{"compound": "O2 on O-covered Nb(110) (θ_O = 1/2 ML)", "method": "BEEF-vdW (VASP)", "barrier to O2 dissociation [eV]": 0.00, "O2 dissociative adsorption energy E_ads [eV]": -7.85, "surface work function (WF) before interaction with the incident O2 [eV]": 5.15}
{"compound": "O2 on a monolayer of Ru on Re(0001), with oxygen at 3/4 ML", "method": "BEEF-vdW (VASP)", "barrier to O2 dissociation [eV]": 0.40, "O2 dissociative adsorption energy E_ads [eV]": -2.88, "surface work function (WF) before interaction with the incident O2 [eV]": 6.60}